Calculated properties

(001)-oriented Nb8Pd surface (Fmmm), 13.7 Å thick layer; HSE06; theoretical bandgap 0.0 eV
Ti3MoC4 (R-3m); PBEsol; density of states N(E) averaged over approximately EF ± 0.4 eV 0.302 states/eV per atom
SnAs, (10-10) film, about 10 Å thick, with P for the outermost As; r2SCAN; electron work function 5.0 eV
Ga4BAs5 (R3m), neutral Ga vacancy (site 1 of 4), 40-atom cell; HSE06; theoretical E_LUMO − E_HOMO 0.000 eV